Computed values

1. FeIrRh3 (Cm): HSE (remark: not the ground state) mean density of states in a window of roughly ±0.4 eV centred on EF 0.599 states/eV per atom, spin polarization P close to the Fermi level 6.35 %, largest local spin magnetic moment μ_spin 3.698 μ_B, energy relative to the composition-weighted average of FeIr4 and FeRh4 in their I4/m forms -5.449 meV atom⁻¹
2. Fe2CoPt6Ni3 (C2/m, No. 12): HSE mean density of states in a window of roughly ±0.4 eV centred on EF 0.275 states/eV per atom, spin polarization P close to the Fermi level -22.57 %, largest local spin magnetic moment μ_spin 3.715 μ_B, energy relative to the composition-weighted average of FePt2Ni and CoPt2Ni in their P4/mmm forms -20.89 meV atom⁻¹
3. Y4O (Pm-3m): GGA-PBEsol mean density of states in a window of roughly ±0.4 eV centred on EF 1.101 states/eV per atom, Hill-averaged shear modulus GH 27.05 GPa, Hill Young's modulus EH 71.44 GPa, stiffness matrix element C11 79.88 GPa, stiffness matrix element C12 59.59 GPa, stiffness matrix element C44 50.86 GPa
4. SmAg2In (I4/mmm, No. 139): GGA-PBEsol mean density of states in a window of roughly ±0.4 eV centred on EF 2.306 states/eV per atom, largest local spin magnetic moment μ_spin 5.432 μ_B
5. ZrTaCoSi2 (F222, No. 22): LDA mean density of states in a window of roughly ±0.4 eV centred on EF 0.896 states/eV per atom, spin polarization P close to the Fermi level -0.36 %, largest local spin magnetic moment μ_spin 0.876 μ_B
6. Sn2S3 (C2/m, No. 12): r2SCAN+D3(BJ) mean density of states in a window of roughly ±0.4 eV centred on EF 0.309 states/eV per atom, highest zone-center phonon frequency of the computed cell 298.5 cm^-1
7. RhCu3Ag (Cm, No. 8): optB88-vdW mean density of states in a window of roughly ±0.4 eV centred on EF 0.634 states/eV per atom, energy relative to the composition-weighted average of RhCu4 and RhAg4 in their I4/m forms 59.32 meV atom⁻¹
8. K3WS4 (I-43m, No. 217): r2SCAN+SOC mean density of states in a window of roughly ±0.4 eV centred on EF 0.550 states/eV per atom